Task: estimate the ωB97X-D3(BJ) result for the gas-phase ligand-exchange TS for TaF5 + BBr3 → TaBrF4 + BBr2F (singlet pathway).
Answer: r_Ta–F (breaking bond) 1.95 Å, Mayer bond order of the scissile tantalum–fluorine bond 0.78, r_B–Br (breaking bond) 1.99 Å, Mayer bond order of the scissile boron–bromine bond 1.00, r_Ta–Br (forming bond) 2.79 Å and Ta–Br Mayer bond order (forming bond) 0.42